Simulation summary

SevenNet-l3i5 (machine-learned potential) run on rhombohedral InO6Sc3 (space group #146) finished: V/N = 12.3 A^3/atom
SevenNet-l3i5 (machine-learned potential) run on tetragonal EuGe2NiSn (space group #107) finished: incompressibility = 75 GPa
DFT-r2SCAN run on orthorhombic B4Mn (space group #71), +4.5% shear strain between [001] and [100] finished: average nearest-neighbor distance = 1.773 Å, shortest B–neighbor distance in the first coordination shell = 1.705 Å, distance from B to its farthest first-shell neighbor = 2.218 Å
DFT-PBEsol run on trigonal ClH3Pb2 (space group #164) finished: minimum optical phonon frequency ω_min at the Γ point (imaginary modes negative) = -515.7 cm⁻¹, optical reflectance for 589 nm light = 41.45 %, real part of the complex refractive index at 589 nm = 3.848, extinction coefficient at 589 nm = 1.669, real part of the complex refractive index at 193 nm = 1.024, extinction coefficient at 193 nm = 2.140
HSE06@PBE run on orthorhombic Br2Hg (space group #36), at 3 GPa finished: calculated energy band gap = 2.59 eV; vs measured: Br2Hg (Cmc21) at ambient pressure: band gap 3.5 eV (end member of Hg(BrxI1-x)2)
AM05 run on tetragonal Au2CuP (space group #123) (remark: doubtful) finished: average vF = 6.927 10⁵ m/s
DFT-r2SCAN run on C6F15P (space group R-3), at 1.5 GPa finished: calculated energy band gap = 5.22 eV
PET-MAD-S 1.6 (machine-learned potential) run on orthorhombic AlCd3In2 (space group #65), -3.6% biaxial strain in the (001) plane, other dimensions held finished: strain energy per atom = 18.42 meV per atom, mean in-plane stress (negative in compression) = -3.959 GPa
DFT-PBEsol run on trigonal Ca3O9SrTa2 (space group #164) finished: V/N = 14.9 A^3/atom
DFT-r2SCAN run on trigonal IrKTe2 (space group #164) finished: second-order elastic constant C13 = 27.40 GPa, second-order elastic constant C33 = 63.10 GPa, second-order elastic constant C44 = 25.00 GPa, Poisson's ratio from the Hill-averaged bulk and shear moduli = 0.252, polycrystalline longitudinal sound velocity = 3.574 km s⁻¹, polycrystalline shear wave velocity = 2.058 km s⁻¹
DFT-r2SCAN run on rhombohedral IrO12Y6 (space group #148), +3% uniaxial strain along [0001] finished: average lateral strain = -0.785 %
DFT-r2SCAN run on rhombohedral NO3Zr6 (space group #148) finished: ΔHf = -2.16 eV per atom